Q: What does PET-OMAD-S (machine-learned potential) give for Ga2PdSi2 (P-3m1)?
A: The lowest optical-branch frequency at the BZ center (negative for an imaginary mode) is 75.19 cm⁻¹.